Calculated properties

When TS(WF6 + Si2H6 → W(SiH3)F5 + SiH3F, gas-phase silylation) (via the spin-singlet route) is calculated with ωB97X-D3(BJ), the r(W–F) for the bond being broken is 2.01 angstrom, the Mayer bond order for the W-F bond being cleaved is 0.61, the length of the breaking Si–Si bond is 2.52 angstrom, the MBO(Si–Si) for the bond being broken is 0.65, the W-Si distance (forming bond) is 2.94 angstrom and the forming-bond W-Si Mayer BO is 0.39. We ran r2SCAN ΔSCF on r2SCAN+rVV10 geometries on a surface W atom (bonded to 10 W, and to O, C and W of the adsorbate; 0.2 Å above the adsorbate-free surface's top heavy atom) beside the adsorbed product of the step W(CO)6 → W(CO)5* + CO* on uncovered (110) face of tungsten (adsorbate coverage of 0.88 per nm²) (remark: its lab check passed, but had no case like this; the product may have lower forms) and found that its W 4f7/2 core-level binding energy (CLBE, Fermi-level reference, aligned to one measured peak) is 31.42 eV, its binding energy offset of the tungsten 4f7/2 photoemission peak from the substrate's own peak is 0.03 eV, its initial-state contribution to the substrate-referenced tungsten 4f7/2 binding-energy shift is 0.16 eV and its W 4f7/2 final-state shift vs. the substrate line is -0.13 eV. We ran rev-vdW-DF2 on Cu in place of one Rh atom 0.7 Å below the stepped Rh(211) surface (remark: this method missed its lab check on pure metals) and found that its E_f(Cu_Rh) with respect to solid Cu and Rh is -0.08 eV and its energy change on moving the impurity to this site from an equivalent site 4.5 Å below the surface is -0.50 eV. We ran r2SCAN+rVV10 on t-ZrO2:Gd (P42/nmc) with 18.8% Gd on the cation sublattice and 4.69% charge-compensating V_O on the O sublattice (fully relaxed, single Zr26Gd6O61 SQS) (remark: not checked against measurements; the tetragonal cell is distorted, and is tetragonal only on average; nearer to cubic than to tetragonal) and found that its mean optical dielectric constant is 4.91. We ran rev-vdW-DF2//r2SCAN+rVV10 on dicarbonyl(cyclopentadienyl)(ethyl)ruthenium adsorbed on a full inhibitor layer of butanethiol (bound by BuSH → C4H9S* + ½ H2; 5.7 per nm²) on clean (0001) facet of Ru (surface cell area 1.57 nm²) (remark: not checked against measurements) and found that its molecular adsorption energy (negative if bound) is -0.30 eV. When indium vacancy with 2 incorporated hydrogen atoms near the interface of amorphous HfO2 on amorphous In3GaZn2O8 (a-In3GaZn2O8 side of interface 1, d = 3.2 Å) is calculated with TASK (remark: one site in one model; one charge is only metastable; the glass itself may hold the carrier; the passivant doesn't stay bonded at the defect; includes a wider rearrangement of the stack; the same calculation in HSE06 missed its lab check), the E(+2/+1) − EV, with EV of amorphous In3GaZn2O8 is -0.07 eV. We ran rev-vdW-DF2 on the reaction MoO(OH)Br2* → MoOBr2* + OH* on Si-terminated tetragonal MoSi2(112) (remark: this method puts whole depositions too far uphill; the surface itself rearranges) and found that its ΔrE for separately adsorbed species is -0.66 eV. When bare GaAs(110) following chlorine adsorption, 13.3 × 10¹⁴ cm⁻² Cl added (1.35 nm² supercell) is calculated with r2SCAN+rVV10 (remark: a rebuilt layer, which a real surface needn't reach; from a provisional projection), the mean ICOHP of the intact Ga–As back bonds before modification, for surface Ga bonded to 1 Cl of the added atoms is -4.89 eV and the final-state average ICOHP of the unbroken back bonds to As of surface Ga atoms having 1 added Cl neighbours is -4.80 eV.